DFT results

[HSE06 on r²SCAN geometries] amorphous In-Ga-Zn-O (In:Ga:Zn = 3:1:1), O atom (bonded to 3 In and 1 Zn; 3.80 Å from the defect) at an O vacancy (charge 0; the missing O was bonded to 2 In and 2 Zn; nearest metals Zn at 1.6 Å, Zn at 1.8 Å, In at 1.8 Å, In at 2.5 Å and Zn at 3.7 Å) (remark: such values missed their lab check; a learned potential made the glass): quadrupole coupling C_Q of ¹⁷O = -1.62 MHz
[r²SCAN+rVV10] a free-standing (100) film of 6 cation layers cut from body-centred tetragonal (P42/mnm) AlN, indexed on a 5.3 × 5.3 × 3.1 Å cell, 2×1 cell, with 3 H2O taken up on each face per 33 Å² cell (remark: not checked against measurements): mean bond length of O bound to 3 cations (at the surface) = 1.82 Å, mean Bader charge of O bound to 3 cations (at the surface) = -1.70 e, mean bond length of OH bound to 1 cation (at the surface) = 1.76 Å, mean Bader charge of OH bound to 1 cation (at the surface) = -0.84 e
[GGA-PBEsol] Ni3Al (Pm-3m), randomly placed Ni vacancies, 5.8 per 100 lattice sites, or 8% of the Ni sites, begun with parallel moments: root-mean-square displacement of the atoms from their lattice sites = 0.05 Å, largest principal strain against the perfect crystal at equal volume (in any cell, uncertain by up to 2 points) = 0.8 %
[r²SCAN] amorphous In-Zn oxide (In:Zn = 1:2), In atom (bonded to 5 O; 3.77 Å from the defect) at an O vacancy holding one H (charge -1; as H on metal; the missing O was bonded to 4 Zn; nearest metals Zn at 1.8 Å, Zn at 1.8 Å, Zn at 2.0 Å, Zn at 2.1 Å and Zn at 2.9 Å) (remark: not checked against measurements; a learned potential made the glass; it may ionize in a larger cell; metals trap two of the electrons, and in HSE06 such forms are almost never as stable as charge +1; without the cell's charged background, about 0.2 eV higher per unit of positive charge; with the core hole its sign may differ): initial-state In 1s binding-energy shift (relative to its element's mean in the defect-free film) = 0.19 eV, initial-state In 1s binding-energy shift (relative to the same atom without the defect) = 0.03 eV
[RPBE//r²SCAN+rVV10] amorphous ZrF4, reaction Zr* + 4 F* + SiBr4(g) → Zr vacancy + ZrF3Br(g) + SiFBr3(g) at a top Zr atom (originally bonded to 6 F), 1.39 nm² cell (remark: r2SCAN+rVV10 missed its lab check on which materials etch; one site of one small amorphous model): overall reaction energy per atom removed = 1.11 eV
[rev-vdW-DF2] CHCHCHCHC adsorbed on Si/Ti-terminated C54-TiSi2(131) (axes a < b < c): net Bader charge on the adsorbate = -2.94 e, work function change on adsorption (one adsorbate per 1.11 nm²) = -0.30 eV, highest harmonic wavenumber of the adsorbate = 3084 cm-1
[LAK with a full core hole on r²SCAN geometries] amorphous In-Zn oxide (In:Zn = 2:1), O atom (neighbours Zn at 2.03 Å (which has 4 O), Zn at 2.08 Å (4 O), In at 2.09 Å (5 O), In at 2.17 Å (5 O); 3.36 Å from the defect) at an O vacancy (charge +2; the missing O was bonded to 3 In; nearest metals In at 2.0 Å, In at 2.3 Å, Zn at 3.3 Å, In at 3.3 Å and In at 3.6 Å), 1 eV broadening, energy scale calibrated to ZnO's measured peak (remark: not checked against measurements; a learned potential made the glass; the structure isn't a minimum in HSE06; includes a lasting rearrangement of the glass): peak cross-section of the O K-edge absorption (1st of 5 peaks) = 0.89 Mb, peak cross-section of the O K-edge absorption (2nd of 5 peaks) = 0.73 Mb, peak cross-section of the O K-edge absorption (3rd of 5 peaks) = 0.69 Mb, peak cross-section of the O K-edge absorption (4th of 5 peaks) = 0.39 Mb, peak cross-section of the O K-edge absorption (5th of 5 peaks) = 0.40 Mb
[PBEsol + non-self-consistent spin-orbit coupling on rescaled r²SCAN geometries] tetragonal Al3Hf (I4/mmm), isolated [100] nanowire with a diameter of 0.81 nm, made, D0₂₂ structure, 12 atoms per repeat, Al9Hf3 (remark: functionals differ widely on its moments): density of states at the Fermi level = 0.701 states/(eV atom)